With PBEsol, we obtain for Li6SbAs (10-10) [No. 166] (t_film = 3.9 Å) a CBM depth below vacuum of 2.19 eV.
Calculations on BiCuSeO (100) [No. 129] (t_film = 7.9 Å) with r2SCAN yield a CBM depth below vacuum of 3.71 eV.